DFT results

montroydite (HgO), neutral Hg_i defect, Hg-rich limit, 32-atom supercell
functional: DFT (LDA)
remark: doubtful: it includes the strain energy of another functional's geometry
formation energy: 1.71 eV

hexagonal Ga3Mg in P6_3/mmc, neutral V_Mg defect, Mg-rich limit, 24-atom supercell
functional: DFT-r2SCAN
remark: doubtful
formation energy: 0.24 eV

monoclinic GeN4Si2 in Pm, neutral V_Ge defect (site 2 of 2), vs. pure elements, 28 atoms/cell
functional: PBE+D3
remark: doubtful: it includes the strain energy of another functional's geometry
formation energy: 8.87 eV

orthorhombic O6Si2Ti in C222, neutral V_O defect (next to 2 Si), vs. pure elements, 36 atoms/cell
functional: DFT (LDA)
formation energy: 5.65 eV

rhombohedral CdPbSe2 in R-3m, neutral V_Cd defect, vs. pure elements, 28 atoms/cell
functional: PET-MAD-S 1.6 (machine-learned potential)
formation energy: 1.98 eV

hexagonal C2GaNb in P6_3mc, neutral Ga_Nb defect, vs. pure elements, 32 atoms/cell
functional: SevenNet-l3i5 (machine-learned potential)
formation energy: 1.79 eV

HfTa3C4 in R-3m, neutral Hf vacancy, 32-atom cell, from the pure elements
functional: RPBE
remark: doubtful: it includes the strain energy of another functional's geometry
formation energy: 5.57 eV

monoclinic Mo4SSeTe6 in Pm, neutral V_Te defect (site 4 of 6), vs. pure elements, 24 atoms/cell
functional: rev-vdW-DF2
formation energy: 2.54 eV

2H-Te2W, neutral Te_i defect, Te-rich limit, 24-atom supercell
functional: rev-vdW-DF2
formation energy: 4.26 eV

trigonal Ge3Si2Sn in P3m1, neutral H_i defect, vs. pure elements, 48 atoms/cell
functional: PET-OMat-S (machine-learned potential)
formation energy: 1.10 eV

TiSiO4 in P2, neutral Ti vacancy (site 2 of 3), 36-atom cell, from the pure elements
functional: AM05
formation energy: 14.77 eV

monoclinic BiSb3SeTe5 in Cm, neutral V_Sb defect (site 3 of 3), vs. pure elements, 30 atoms/cell
functional: PBE+D4
remark: doubtful: it includes the strain energy of another functional's geometry
formation energy: 2.14 eV

hexagonal Re in P6_3/mmc, neutral V_Re defect (site 1 of 2), vs. pure elements, 36 atoms/cell
functional: PET-MAD-S 1.6 (machine-learned potential)
formation energy: 3.41 eV

trigonal Al10MoW in P312, neutral V_Al defect (site 5 of 5), vs. pure elements, 36 atoms/cell
functional: DFT-PBE
remark: doubtful: it includes the strain energy of another functional's geometry
formation energy: 1.71 eV

Hf4CN3 in Cmmm, neutral C-on-N antisite (site 2 of 2), 32-atom cell, from the pure elements
functional: DFT-PBE
formation energy: 1.10 eV

triclinic C3NbTaV in P-1, neutral v_Ta defect, vs. pure elements, 24 atoms/cell
functional: DFT-r2SCAN
remark: doubtful: it includes the strain energy of another functional's geometry
formation energy: 4.47 eV

cubic AlN in F-43m, neutral N_i defect, Al-rich limit, 54-atom supercell
functional: MACE-MPA-0 (machine-learned potential)
formation energy: 7.24 eV

RuGe in Pm-3m, neutral O interstitial, 32-atom cell, Ru-rich
functional: SevenNet-0 (machine-learned potential)
formation energy: 0.24 eV

rhombohedral CGePbSi in R3m, neutral V_Si defect, vs. pure elements, 28 atoms/cell
functional: DFT (LDA)
remark: doubtful: it includes the strain energy of another functional's geometry
formation energy: 1.36 eV

theta-CuGa2 in P4/mmm, neutral Ga interstitial, 24-atom cell, Ga-rich
functional: PET-OMAD-S (machine-learned potential)
formation energy: 1.69 eV

tetragonal AgO in P4_2/mmc, neutral H_i defect, O-rich limit, 32-atom supercell
functional: DFT-r2SCAN
formation energy: 2.04 eV

trigonal Al3CoNi2 in P-3m1, neutral Ni_Al defect (next to 2 Co and 6 Ni), vs. pure elements, 36 atoms/cell
functional: DFT-PBEsol
formation energy: 1.21 eV

monoclinic Al2Pt3Zn3 in Pm, neutral V_Pt defect (site 2 of 3), vs. pure elements, 32 atoms/cell
functional: DFT-r2SCAN
formation energy: 1.69 eV

orthorhombic Cr3LiO8 in Pnnm, neutral V_Cr defect (4-fold site), vs. pure elements, 48 atoms/cell
functional: DFT-PBEsol
remark: not the ground state
formation energy: 7.39 eV

rhombohedral Al3InO6 in R3, neutral V_In defect, vs. pure elements, 40 atoms/cell
functional: PBE+D4
remark: doubtful: it includes the strain energy of another functional's geometry
formation energy: 7.57 eV

trigonal Cl2INa3 in P-3m1, neutral V_Cl defect, vs. pure elements, 24 atoms/cell
functional: DFT-PBE
formation energy: 4.38 eV

Ge5Si in P21, neutral Ge vacancy (site 2 of 4), 24-atom cell, Ge-rich
functional: revPBE
remark: doubtful
formation energy: 2.46 eV

rock-salt PbS, neutral S_i defect, S-rich limit, 32-atom supercell
functional: MACE-MPA-0 (machine-learned potential)
formation energy: 1.53 eV

monoclinic C5GeSi4Sn2 in Cm, neutral C_i defect, vs. pure elements, 36 atoms/cell
functional: PET-OMAD-S (machine-learned potential)
formation energy: 3.72 eV

rhombohedral AlCdInO4 in R3m, neutral In_Cd defect, vs. pure elements, 28 atoms/cell
functional: DFT-PBE
formation energy: -0.50 eV

hexagonal Au2Th in P6/mmm, neutral Au_Th defect, Th-rich limit, 36-atom supercell
functional: MACE-MPA-0 (machine-learned potential)
formation energy: 3.58 eV

monoclinic GeSe6Sn2 in C2/m, neutral Ge_Sn defect, vs. pure elements, 27 atoms/cell
functional: DFT-r2SCAN
remark: doubtful: it includes the strain energy of another functional's geometry
formation energy: 0.85 eV